Computed values

compound & space group & functional & result & measured \\
\hline
Cu2Al3 & P63/mmc & DFT (r2SCAN) & theoretical density 4.45 g/cm³; E_hull (compound itself excluded from the hull) 121 meV atom⁻¹; E_coh per atom 3.81 eV/atom; DOS(E_F) 0.35 per eV per atom & - \\
CaV4O11 & C2/m & DFT (r2SCAN) & theoretical density 3.08 g/cm³; E_hull (compound itself excluded from the hull) 15 meV atom⁻¹; E_coh per atom 5.90 eV/atom & - \\
Lu4Ti3O12 & P1 & DFT (r2SCAN) & theoretical density 7.66 g/cm³; E_hull (compound itself excluded from the hull) 14 meV atom⁻¹; E_coh per atom 7.08 eV/atom & - \\
As2S3 & Pmn21 & r²SCAN+rVV10 & theoretical density 3.11 g/cm³; E_hull (compound itself excluded from the hull) 21 meV atom⁻¹; E_coh per atom 3.22 eV/atom & As2S3 (orpiment, P21/c): density = 3.5 g/cm³ (specific gravity of mineral); As2S3 (phase not stated): cohesive energy = 3.32 eV per atom (heats of formation) \\
SnC2NH8I3 & P1 & optB86b-vdW & theoretical density 3.49 g/cm³ & - \\
PaAuGe & Pnma & DFT (r2SCAN) & theoretical density 13.26 g/cm³; E_coh per atom 5.01 eV/atom; DOS(E_F) 0.882 per eV per atom & - \\
NbVO5 & P4/nmm & DFT (r2SCAN) & theoretical density 3.98 g/cm³; E_hull (compound itself excluded from the hull) 33 meV atom⁻¹; E_coh per atom 6.30 eV/atom & - \\
Au2GaAlO4 & P-3m1 & DFT (r2SCAN) & theoretical density 9.93 g/cm³; E_hull (compound itself excluded from the hull) 13 meV atom⁻¹; E_coh per atom 4.75 eV/atom & - \\
CsBeSb & I4/mmm & r²SCAN+rVV10 & theoretical density 3.82 g/cm³; E_hull (compound itself excluded from the hull) 209 meV atom⁻¹; E_coh per atom 2.69 eV/atom & - \\
MnNi4Al2Ge & R-3m & DFT (r2SCAN) & theoretical density 7.24 g/cm³; E_hull (compound itself excluded from the hull) 59 meV atom⁻¹; E_coh per atom 4.55 eV/atom; DOS(E_F) 0.46 per eV per atom & - \\
Ti6Ge2N9 & P-3m1 & DFT (r2SCAN) & theoretical density 5.23 g/cm³; E_hull (compound itself excluded from the hull) 45 meV atom⁻¹; E_coh per atom 6.04 eV/atom; DOS(E_F) 0.28 per eV per atom & - \\
B6TeO12 & R-3 & DFT (r2SCAN) & theoretical density 3.31 g/cm³; E_hull (compound itself excluded from the hull) 40 meV atom⁻¹; E_coh per atom 6.03 eV/atom & - \\
Re14RuOs & P3m1 & DFT (r2SCAN) & theoretical density 20.64 g/cm³; E_hull (compound itself excluded from the hull) -2 meV atom⁻¹; E_coh per atom 7.53 eV/atom; DOS(E_F) 0.74 per eV per atom & - \\
ZnIn2Se3 & P3m1 & DFT (r2SCAN) & theoretical density 5.18 g/cm³; E_coh per atom 2.97 eV/atom & - \\
Ta2W2O11 & C2/m & r²SCAN+U & theoretical density 7.24 g/cm³; E_hull (compound itself excluded from the hull) 15 meV atom⁻¹ & - \\
HfOSe & P213 & r²SCAN+rVV10 & theoretical density 9.38 g/cm³; E_hull (compound itself excluded from the hull) 46 meV atom⁻¹; E_coh per atom 6.74 eV/atom & - \\
Cu2HfO3 & Pmmn & r²SCAN+U+rVV10 & theoretical density 8.37 g/cm³; E_hull (compound itself excluded from the hull) 212 meV atom⁻¹ & - \\
YTe2 & P-3m1 & r²SCAN+D4 & theoretical density 5.43 g/cm³; DOS(E_F) 0.853 per eV per atom & - \\
Zr3BN & Cmcm & DFT (r2SCAN) & theoretical density 6.60 g/cm³; E_hull (compound itself excluded from the hull) 74 meV atom⁻¹; E_coh per atom 6.68 eV/atom; DOS(E_F) 0.54 per eV per atom & - \\
zinc-blende BeSe & F-43m & DFT (r2SCAN) & theoretical density 4.24 g/cm³; E_hull (compound itself excluded from the hull) -941 meV atom⁻¹ & density = 4.315 g/cm³ (sphalerite) \\
MoO3 & Pbcm & r²SCAN+U & theoretical density 4.45 g/cm³; E_hull (compound itself excluded from the hull) 6 meV atom⁻¹ & MoO3 (Pnma): density = 4.7 g/cm³ (298 K) \\
Cd2In4Sn2AsP7 & Cm & r²SCAN+rVV10 & theoretical density 4.91 g/cm³; E_hull (compound itself excluded from the hull) 16 meV atom⁻¹; E_coh per atom 3.25 eV/atom & - \\
2H-LiNbS2 & - & r²SCAN+rVV10 & theoretical density 4.33 g/cm³; E_hull (compound itself excluded from the hull) 34 meV atom⁻¹; E_coh per atom 5.13 eV/atom & - \\
La2Be3B6O15 & Cc & r²SCAN+rVV10 & theoretical density 4.64 g/cm³; E_hull (compound itself excluded from the hull) 14 meV atom⁻¹; E_coh per atom 6.89 eV/atom & - \\
AlV3O6F2 & Cm & r²SCAN+U & theoretical density 3.83 g/cm³; E_hull (compound itself excluded from the hull) 58 meV atom⁻¹; DOS(E_F) 0.10 per eV per atom & - \\
La4Ti2W7O27 & P-3 & DFT (r2SCAN) & theoretical density 7.49 g/cm³; E_coh per atom 6.75 eV/atom; DOS(E_F) 0.24 per eV per atom & - \\
Sn23O44 & C2/m & DFT (r2SCAN) & theoretical density 6.74 g/cm³; E_hull (compound itself excluded from the hull) 8 meV atom⁻¹; E_coh per atom 4.82 eV/atom & - \\
Ge3Se4 & R-3m & r²SCAN+D3 & theoretical density 5.75 g/cm³; E_hull (compound itself excluded from the hull) 69 meV atom⁻¹; DOS(E_F) 0.35 per eV per atom & - \\
Bi12WMo3Te2O36 & P1 & DFT (r2SCAN) & theoretical density 8.63 g/cm³; E_hull (compound itself excluded from the hull) 5 meV atom⁻¹; E_coh per atom 4.54 eV/atom & - \\
Mn6Co5Ge & Cmmm & DFT (r2SCAN) & theoretical density 7.96 g/cm³; E_hull (compound itself excluded from the hull) 43 meV atom⁻¹; E_coh per atom 4.10 eV/atom; DOS(E_F) 0.56 per eV per atom & - \\
ThMgAsN & P3m1 & DFT (r2SCAN) & theoretical density 6.93 g/cm³; E_hull (compound itself excluded from the hull) 109 meV atom⁻¹; E_coh per atom 5.21 eV/atom & - \\
PbSi2O6 & C2/c & r²SCAN+rVV10 & theoretical density 5.26 g/cm³; E_hull (compound itself excluded from the hull) 65 meV atom⁻¹; E_coh per atom 5.63 eV/atom & - \\